First-principles data

cyclo[CCCH<sub>2</sub>CH<sub>2</sub>CCHCH<sub>2</sub>CH]* + O* → cyclo[CCCH<sub>2</sub>CH<sub>2</sub>CCCH<sub>2</sub>CH]* + OH* on Ir(100); harmonic transition-state theory on RPBE//rev-vdW-DF2; log10 of the forward rate constant in s⁻¹ at 200 °C, per site at unit coverages 0.8; log10 of the forward rate constant in s⁻¹ at 300 °C, per site at unit coverages 3.0; log10 of the forward rate constant in s⁻¹ at 400 °C, per site at unit coverages 4.6; log10 of the reverse rate constant in s⁻¹ at 300 °C, per site at unit coverages -2.0
the reaction H2O* → OH* + H* on Ru(10-15) precovered with 1.8 (Cp) per nm², 1.69 nm² cell; harmonic transition-state theory on rev-vdW-DF2 (remark: this method missed its lab check on clean surfaces' barriers); base-10 logarithm of the forward reaction rate constant in s⁻¹ at 200 °C 7.9; base-10 logarithm of the forward reaction rate constant in s⁻¹ at 300 °C 8.7; base-10 logarithm of the forward reaction rate constant in s⁻¹ at 400 °C 9.3; log10 of the reverse rate constant in s⁻¹ at 300 °C, per site at unit coverages -1.1
reaction MoCp(CO)2(NO)* + O* → Mo(cyclo[CCHCHCHCH])(CO)2(NO)* + OH* on Mo(111); harmonic transition-state theory on r2SCAN+rVV10//rev-vdW-DF2 (remark: the same calculation in rev-vdW-DF2 missed its lab check on barriers; an adsorbate's ring lies on the surface, and has nearly left its metal; further bonds break past the saddle); log10 of the forward rate constant in s⁻¹ at 200 °C, per site at unit coverages 0.9; log10 of the forward rate constant in s⁻¹ at 300 °C, per site at unit coverages 3.0; log10 of the forward rate constant in s⁻¹ at 400 °C, per site at unit coverages 4.5
Rh(CH<sub>2</sub>CHCH<sub>2</sub>)<sub>3</sub>(ads) → Rh(CH<sub>2</sub>CHCH<sub>2</sub>)<sub>2</sub>(ads) + CH<sub>2</sub>CHCH<sub>2</sub>(ads) on O-covered Rh(211), initial O coverage 7.9 atoms nm⁻², simulation cell of 1.78 nm² in the surface plane; harmonic transition-state theory on rev-vdW-DF2 (remark: this method missed its lab check on clean surfaces' barriers; may be too fast, as any rise to the separated fragments isn't counted); base-10 logarithm of the forward reaction rate constant in s⁻¹ at 200 °C 10.7; base-10 logarithm of the forward reaction rate constant in s⁻¹ at 300 °C 11.2; base-10 logarithm of the forward reaction rate constant in s⁻¹ at 400 °C 11.6; log10 of the reactive sticking coefficient at 300 °C, neglecting site blocking by the layer 0.0